First-principles data

1. ferroelectric o-phase (Pca21) ZrO2 (001) layer between two grounded W (110) contacts, 8 cation planes thick, bcc W strained to fit the film, abrupt single-domain model, polarization counted from cubic fluorite, with 1/2 H added for each outermost cation at its top interface, polarized away from the top interface: PBEsol with a finer k-mesh on r2SCAN+rVV10 geometries (remark: not checked against measurements; includes any change in the interface's reconstruction) energy change from the stoichiometric interface (relative to H2 at 0 K, uncorrected) -0.54 eV per H added
2. ferroelectric o-phase (Pca21) ZrO2 (111) layer between two grounded Ru (0001) contacts, 6 cation planes thick, hcp Ru strained to fit the film, abrupt single-domain model, polarization counted from cubic fluorite, with 1/2 H added for each outermost cation at its top interface, polarized toward the top interface: LDA on r2SCAN+rVV10 geometries (remark: not checked against measurements; includes any change in the interface's reconstruction) energy change from the stoichiometric interface (relative to H2 at 0 K, uncorrected) -0.72 eV per H added